Computed values

Within PBEsol+U+SOC, the rubidium cadmium nickel fluoride Rb$_{2}$CdNiF$_{6}$ in #225 (remark: not the ground state) is found to have a maximum site-projected spin moment of 1.855 μB and a magnitude of the largest atomic orbital magnetic moment of 0.196 μB.
Ge1 O8 Si1 U2 in #82 was studied in PBEsol, where its maximum site-projected spin moment equals 1.664 μB and its UGeO$_{4}$–USiO$_{4}$ mixing energy (I41/a endmembers as reference) equals 5.725 meV/atom.
Within EV93, neutral V$_{\mathrm{K}}$ in rubidium potassium sodium antimonide RbKNaSb in #216 (32-atom simulation cell) is found to have a maximum site-projected spin moment of 0.052 μB.
the potassium manganese telluride K$_{6}$MnTe$_{4}$ in #186 was studied in TASK, where its maximum site-projected spin moment equals 4.522 μB.
Within r²SCAN, a (10-10) slab of vanadium molybdenum fluoride VMoF$_{6}$ in #148 (thickness t = 4.5 Å) is found to have a maximum site-projected spin moment of 1.949 μB.
Within r²SCAN, the iron bismuth fluoride FeBi$_{2}$F$_{8}$ in #12 is found to have a maximum site-projected spin moment of 3.531 μB.
the magnesium cobalt bromide Mg$_{2}$CoBr$_{6}$ in #162 was studied in HSE06, where its maximum site-projected spin moment equals 2.661 μB.
Within r²SCAN+D3(BJ)-ATM, the (10-10) face of V2RuBaO8 in P-3m1 (4.8 Å slab) is found to have a maximum site-projected spin moment of 0.571 μB.